wurtzite AlN (P63mc, #186), interstitial carbon (C(i)), charge +2, C3v symmetry, atom: the defect's C, with 1 N and 1 Al as neighbours by DFT (r2SCAN) → highest single-atom vibrational wavenumber with all other atoms frozen 1544 cm⁻¹, single-atom vibrational frequency along the axis of intermediate stiffness with all other atoms frozen 373 cm⁻¹, lowest principal Einstein frequency of the atom with the rest of the lattice held fixed 372 cm⁻¹
bare monoclinic-phase HfO2 (-111) substrate, O atom (bonded to Mo) of intact adsorbed MoO2Cl2, adsorbate coverage of 0.76 per nm² by r2SCAN+rVV10 → O-Mo bond distance 1.67 Å, perpendicular height above the outermost heavy atom of the adsorbate-free substrate 2.8 Å
O vacancy occupied by two H in amorphous In-Ga-Zn oxide with In:Ga:Zn = 1:4:1 by HISS (remark: a learned potential made the glass; not checked against measurements) → site-to-site standard deviation of the H incorporation energy into the vacancy from H2 gas, per H, q = 0 (empty) and q = 0 (filled), E_F at the CBM 0.27 eV, site-to-site standard deviation of the H incorporation energy into the vacancy from H2 gas, per H, q = +2 (empty) and q = 0 (filled), E_F at the CBM 0.24 eV
amorphous Si3N4 with NH2 and NH surface densities of 4.3 and 4.3 nm⁻², etch step (*N)SiF3 + H2O(g) → *NH + SiF3(OH)(g) (H2O breaking the last Si-N back bond; once the site has reacted with 2 HF; the site also has a dative bond to *NH2), scission of the 1.73 Å bond at five-coordinate Si, initially bound to F (1.61, 1.61, 1.63 Å) and N (1.73, 2.15 Å), 1.16 nm² cell by transition-state theory on HSE06-D3(BJ)//r2SCAN+rVV10 with a CCSD(T) cluster correction (remark: r2SCAN+rVV10 missed its lab check on barriers; its edge-sharing tetrahedra may be unusually reactive; one patch of a glass that a learned potential made; one site of one small amorphous model; the surface is metastable, as it has a lower form) → log10(r/s⁻¹) for barrier crossing per vacant site from the gas at 1 Torr and 25 °C -14.4, log10(r/s⁻¹) for barrier crossing per vacant site from the gas at 1 Torr and 250 °C -7.7, log10(r/s⁻¹) for barrier crossing per vacant site from the gas at 1 Torr and 600 °C -4.0, log10 of the rate constant in s⁻¹ for reaction from the adsorbed state at 25 °C -10.1, log10 of the rate constant in s⁻¹ for reaction from the adsorbed state at 250 °C -1.1, log10 of the rate constant in s⁻¹ for reaction from the adsorbed state at 600 °C 3.6